DFT-r2SCAN predicts that orthorhombic Ra-Au compound Ra$_{2}$Au (Pnnm) has a σ$_{abs}$/V for a small spherical nanoparticle in water at λ = 400–700 nm of 66 μm²/μm³ and a σ$_{abs}$/V for a small spherical nanoparticle in water at λ = 700–1350 nm of 6.7 μm²/μm³.